With HSE06-D3(BJ)//r2SCAN+rVV10, we obtain for the reaction HfH* + F* + SiH4(g) → HfH2* + SiH3F(g) at the added Hf atom (originally bonded to 6 F) on HfF4(100) with a single extra HfF4 formula unit (1.52 nm^2 surface supercell) (remark: not checked against measurements) a ΔE_rxn for the ligand-uptake step of 0.95 eV.
Calculations on the reaction O-H* + Cu(dmap)2 → O-Cu(dmap)* + Hdmap (first ligand exchange; dmap = 1-dimethylamino-2-propoxo) on α-Al2O3(0001), hydroxylated, 15.3 bridging OH groups/nm² (periodic surface cell, 1.37 nm²) with RPBE//r2SCAN+rVV10 (remark: not checked against measurements) yield a reactant adsorption energy (negative if bound) of 0.72 eV, a reaction energy from separated reactants to separated products of 0.80 eV, an energy of the separated products relative to the separated reactants, at the best site found of 0.70 eV, a reaction energy ΔE, separated reactants → adsorbed products (before desorption) of 1.58 eV and an energy cost of desorbing the gaseous product from the surface of -0.78 eV.
Calculations on wurtzite GaN with Zn on 6.25% of the cation sites and W on 2.08% of the cation sites (stress-free, one quasi-random Ga44Zn3WN48 cell, uniform polarization reversal through the layered hexagonal structure) with r2SCAN (remark: the same calculation in r2SCAN+rVV10 missed its lab check; real films switch at far lower fields) yield a forward intrinsic coercive field (maximum-slope estimate from the switching path) of 34.7 MV/cm and a theoretical intrinsic coercivity from the steepest slope of the polarization-reversal path, backward of 35.2 MV/cm.
Calculations on Al(CH2CHCH2)Cl* → Al(CH2CHCH2)* + Cl* on the Al-terminated NiAl(100) surface with rev-vdW-DF2 yield a length of the breaking Al-Cl bond in the transition state of 3.11 Å, a transition-state imaginary-mode wavenumber with immobile slab atoms, sign dropped of 76 1/cm, a net Bader charge on the adsorbate in the activated complex of -1.89 e and a ΔZPE‡ (forward) of -0.01 eV.
With transition-state theory with Eckart tunneling on r2SCAN-D4//ωB97X-D3(BJ), we obtain for the gas-phase ligand exchange Al(CH3)2Cl + SiCl(CH3)3 → Al(CH3)Cl2 + Si(CH3)4 (remark: not checked against measurements) a log₁₀[k∞(100 °C)/(cm³ molec⁻¹ s⁻¹)] of -27.4, a log₁₀[k∞(200 °C)/(cm³ molec⁻¹ s⁻¹)] of -24.9, a log₁₀[k∞(300 °C)/(cm³ molec⁻¹ s⁻¹)] of -23.2 and a log₁₀[k∞(400 °C)/(cm³ molec⁻¹ s⁻¹)] of -22.1.
Calculations on a Ga atom (with a share of the trapped electrons; neighbours O at 1.89, 1.90 and 1.94 Å; nearest metal Ga at 2.49 Å; 1.51 Å from the defect) at an O vacancy (charge 0; the missing O was bonded to 3 Ga; nearest metals Ga at 1.5 Å, Ga at 1.5 Å, Ga at 2.4 Å, Ga at 2.9 Å and Ga at 3.3 Å) in amorphous Ga-Zn-O with Ga:Zn = 5:1 with HSE06 on r2SCAN geometries (remark: such values missed their lab check; a learned potential made the glass) yield a C_Q(⁷¹Ga) of -21.1 MHz and an EFG asymmetry parameter η of 0.24.
Calculations on a single Sn adatom on Ru(10-10) with r2SCAN+rVV10 (remark: this method missed its lab check on barriers; the slab's magnetism may be an artefact) yield an activation energy for adatom hopping along the easiest direction of 0.304 eV and an activation energy for adatom hopping in the second easiest direction of 1.180 eV.
With r2SCAN-D4/SMD//B3LYP-D4, we obtain for the aqueous cleavage of the Si-O bond of Si(OH)2F-OSiH3 (a cluster model of SiO2) by H3PO4 (6 further explicit waters, etchant at 1 mol/L, associative path) (remark: this method missed its lab check) a free energy of the product complex with respect to the isolated reactants at 25 °C of 20.2 kJ mol⁻¹.